First-principles data

* AuBi2Te (gold bismuth telluride) in R-3m: r2SCAN+rVV10 zz component of the Au electric-field-gradient tensor in its principal axis system 4.97 ×10²¹ V/m², asymmetry parameter of the electric field gradient at Au 0.00, absolute value of eQV_zz/h at the gold nucleus 65.7 MHz, highest-frequency Au NQR line 32.8 MHz
* intermetallic Ba2Ag2Ga in C2/m: DFT-r2SCAN convex hull distance ΔE_hull 66 meV per atom, cohesive energy per atom 2.83 eV atom⁻¹, DOS at the Fermi level 0.59 per eV per atom, unrenormalized Sommerfeld coefficient γ_0 7.00 mJ/(mol K²)
* trigonal GeSb2Te4, CB electrons: HSE06 with spin–orbit coupling Seebeck coefficient at 300 K and a carrier concentration of 1e+20 cm⁻³ -69 μV/K
* ZrP2 (zirconium phosphide) in Pnma: r2SCAN with spin–orbit coupling (remark: The undoped crystal's own electrons and holes change the coefficient by 10 μV/K or more up to 10²¹ per cm³ at 300 K, up to 10²¹ at 600 K and up to 10²¹ at 900 K, and the second set's often at heavier doping and lower temperature too. Those values, of which some even have their sign reversed, hang on the overlap, and on giving electrons and holes the same relaxation time. r2SCAN can close a real gap. HSE06 gives these bands no gap) Seebeck coefficient S (undoped, DOS scattering, 300 K) 10 μV/K
* Sr2IrC (strontium iridium carbide) in Immm: r2SCAN+rVV10 absolute value of eQV_zz/h at the iridium nucleus 1766 MHz, highest-frequency Ir NQR line 883 MHz
* intermetallic Cr2CoRu in Pmmm: DFT-r2SCAN spin-wave stiffness 1470 meV Å², exchange stiffness constant A_ex 34 pJ/m
* intermetallic Ir2ZrSn in P63/mmc: DFT-r2SCAN zz component of the Ir electric-field-gradient tensor in its principal axis system -22.6 ×10²¹ V/m², asymmetry parameter of the electric field gradient at Ir 0.00
* tetragonal SrZrO3, point defect Nb_Zr: r2SCAN with HSE06 band edges (remark: The perfect crystal gains by a distortion that a defect or a carrier set off in another calculation, so it is probably unstable at 0 K, and these numbers are for the undistorted form) zero-phonon line (ZPL) for hole capture at q = 0 4.48 eV, relaxation energy for hole capture in charge state 0 0.96 eV, mean phonon energy ħω for hole capture at q = 0 85 meV, lower bound on the HR factor for hole capture at charge 0 11.2, classical hole capture barrier (q = 0) 3.25 eV, photoluminescence peak energy for radiative recombination of a valence-band hole with the defect in charge state 0 3.53 eV
* Ga2Te3 in Imm2: r2SCAN+rVV10 per-axis rms displacement of Ga atoms from equilibrium at 0 K 0.047 Å, per-axis rms displacement of Te atoms from equilibrium at 0 K 0.043 Å
* intermetallic Sr2Ga in Cmcm: DFT-r2SCAN formation energy from the elements -0.3 eV atom⁻¹
* Au3VTe4 (gold vanadium telluride) in P-43m, 197Au Mössbauer spectrum: r2SCAN+rVV10 ΔE_Q(Au) -1.02 mm/s, zz component of the Au electric-field-gradient tensor in its principal axis system -9.65 ×10²¹ V/m², asymmetry parameter of the electric field gradient at Au 0.00
* Ag2AuF (silver gold fluoride) in R3m, 197Au Mössbauer spectrum: DFT-r2SCAN ΔE_Q(Au) 0.09 mm/s, zz component of the Au electric-field-gradient tensor in its principal axis system 0.85 ×10²¹ V/m², asymmetry parameter of the electric field gradient at Au 0.00